formula; space group; method; remark; total magnetic moment per atom [μB/atom]
cubic magnesia; F-43m, No. 216; r2SCAN; -; 0.00
monoclinic MoTl4O5; Cc, No. 9; r2SCAN; -; 0.00
rhombohedral silver chloroplatinate; R-3, No. 148; PBE; -; 0.00
hexagonal LuAP; P63cm, No. 185; r2SCAN; -; 0.00
NbSiAs; P4/nmm; r2SCAN+rVV10; -; 0.00
hexagonal Ga3Sc2Y3; P63/mcm, No. 193; PBE; -; 0.00
orthorhombic La2Ca4Na4O9; Cmmm, No. 65; r2SCAN; -; 0.00
orthorhombic TiCu3CsSe4; Ama2, No. 40; PBE; -; 0.00
monoclinic Hf2Na5F13; C2/m, No. 12; r2SCAN; -; 0.00
CrBO3; R-3c; HSE06; -; 0.00
tetragonal PbNa2Cl4; P4/mmm, No. 123; r2SCAN+rVV10; -; 0.00
orthorhombic ZrScSi2; Pmmn, No. 59; r2SCAN; -; 0.00
cubic PbSrCs2; Fm-3m, No. 225; r2SCAN+rVV10; -; 0.00
orthorhombic GeNCl; Pca21, No. 29; r2SCAN+D4; -; 0.00
tetragonal Ba3SiO3; P42/mcm, No. 132; r2SCAN; -; 0.00
monoclinic MnCoF4; P2/m, No. 10; r2SCAN+U; -; 0.33
monoclinic SnAgF8; P2/c, No. 13; r2SCAN; -; 0.00
hexagonal Bi3Ca5Br; P63/mcm, No. 193; r2SCAN; -; 0.00
Li2Sr4Mg6N7; P3m1; r2SCAN; -; 0.00
K2Fe5S6; F222; r2SCAN; -; 0.00
orthorhombic CuRh3Na2B4; C222, No. 21; r2SCAN; -; 0.00
orthorhombic ScTbS3; Cmcm, No. 63; r2SCAN; 4f moments left out; 0.00
monoclinic K3Sb2N2O6F7; C2/m, No. 12; r2SCANh; -; 0.00
trigonal MgSr2S3; P-3m1, No. 164; r2SCAN+rVV10; -; 0.00
orthorhombic Pt2Li7As3; Imm2, No. 44; r2SCAN; -; 0.00
Sc2HfFe6; I41/amd; r2SCAN; -; 1.15
monoclinic ZnCuS4; P21/c, No. 14; r2SCAN+rVV10; -; 0.00
cubic RhSrSi; P213, No. 198; r2SCAN; -; 0.00
tetragonal Mn2TiGe2; I4/mmm, No. 139; r2SCAN; -; 0.98
rhombohedral Ni3Fe2RbAs2; R-3m, No. 166; r2SCAN; -; 0.00
monoclinic Cu2PbLiF7; Cc, No. 9; HSE06; -; 0.00
KMnO2; Pmn21; PBE0; -; 0.00